{"compound": "monoclinic ordered In₀.₁₂₅Ga₀.₈₇₅P₀.₆₂₅As₀.₃₇₅", "space_group": "Cm", "system": "uniaxial strain ε = -1% along [010]", "method": "PBE", "electron effective mass [m₀]": 0.06}
{"compound": "monoclinic ordered Cd₀.₅Zn₀.₅S₀.₇₅Se₀.₂₅", "space_group": "Cm", "method": "PBEsol", "electron effective mass [m₀]": 0.12}
{"compound": "rhombohedral lead cadmium selenide (PbCdSe₂)", "space_group": "R3̄m", "method": "TPSS", "electron effective mass [m₀]": 0.20}
{"compound": "cubic ordered Ba₀.₅Ca₀.₅Zr₀.₅Ti₀.₅O₃", "space_group": "F4̄3m", "method": "PBEsol", "electron effective mass [m₀]": 0.57}
{"compound": "tetragonal thallium gallium phosphide (TlGa₂P₃)", "space_group": "I4̄m2", "method": "LDA", "electron effective mass [m₀]": 0.04}
{"compound": "In3GaTeSe3", "space_group": "Pm", "system": "-2.25% biaxial strain in the (001) plane", "method": "r2SCAN+D3(BJ)", "electron effective mass [m₀]": 0.15}
{"compound": "rhombohedral ordered Cd₀.₄Zn₀.₆S", "space_group": "R3m", "system": "ε_biax = -3% in the (112̄0) plane, all other strains zero", "method": "PBEsol", "electron effective mass [m₀]": 0.16}
{"compound": "orthorhombic ordered Ba₀.₅Sr₀.₅ZrO₃", "space_group": "Amm2", "method": "PBEsol", "electron effective mass [m₀]": 0.58}